Simulation summary

We ran OFR2 on ordered Ga0.8In0.2 (space group #12) and found that its density of states within about 0.2 eV of the Fermi energy is 0.316 states/eV per atom. We ran r2SCAN on Au2Pt (space group Immm) and found that its computed energy band gap is 0.0 eV. When CaCsCO3F (space group #187) is calculated with PBEsol, the computed energy band gap is 4.5 eV. We ran PBEsol on Al3Cu2Ni (space group #65) (remark: doubtful) and found that its Drude ħω_p (rms average over x, y and z) is 6.648 eV. We ran PBEsol on HfZr2TiO8 (space group P-42m) (-1% biaxial strain in the (100) plane) and found that its computed direct band gap is 3.459 eV. When AuSrBaO2I (space group #12) is calculated with r2SCAN, the computed energy band gap is 2.5 eV. When dimolybdenum carbide (space group #58) is calculated with LDA+SOC, the density of states within about 0.2 eV of the Fermi energy is 0.579 states/eV per atom. When cubic perovskite strontium ferrate(IV) (+4.5% uniaxial strain along [001]) is calculated with TM, the density of states within about 0.2 eV of the Fermi energy is 0.226 states/eV per atom, the DOS spin polarization near E_F is -26.88 %, the max. atomic spin moment m_s is 2.909 μB, the strain energy is 15.00 meV per atom and the uniaxial stress σ (positive in tension) is 9.064 GPa. Measurements on unstrained SrFeO3 (cubic perovskite, Pm-3m) find an ordered moment of 2.7 μB (for Fe, 77 K, stoichiometric, helical order).